First-principles data

formula & symmetry & functional & largest site-resolved magnetic moment [μB] & μ$_{0M}$ [T] & lowest energy among non-FM spin configurations, referenced to FM [meV per magnetic atom] \\
\hline
trigonal lithium mercury molybdenum fluoride (LiHgMoF$_{6}$) & P$\bar{3}$1c & r²SCAN+U & 1.75 & 0.00 & -1 \\